DFT results

r2SCAN+rVV10 predicts that a (112)-oriented Ba2PdHO2 surface in Immm has a WF of 3.03 eV.
r2SCAN predicts that Zr8W16O63Se in R3 has a volume per atom of 17.8 Å3/atom.